First-principles data

compound & space group & system & method & result \\
\hline
ZnGa₂O₄ & Imma & zinc interstitial migration, ion charge: 2, path: the easiest & r2SCAN on a learned potential's paths & migration barrier 0.10 eV \\
wurtzite BeO & - & vanadium interstitial migration, q = +2, unpaired electrons: 3 & r²SCAN & migration barrier (within the (0 0 1) plane) 1.74 eV; upper bound on the migration barrier (in all three dimensions) 2.06 eV \\
CaGa4O7 & C2/c & Ca migration by the vacancy mechanism, charge: 2, path: the easiest & HSE06 on a learned potential's paths & migration barrier 3.39 eV \\
zinc-blende InP & - & manganese interstitial migration, q = +2, unpaired electrons: 5 & HSE & migration barrier (in all three dimensions) 0.93 eV \\